Computed values

Formula, Symmetry, Functional, Average hole effective mass [m_e]
rutile tin(IV) oxide, P4₂/mnm, "r2SCAN, averaged at 300 K, over all directions", 1.59
Mg₅(AsO₄)₃F, P6₃/m, "r2SCAN, averaged at 300 K, over all directions", 5.06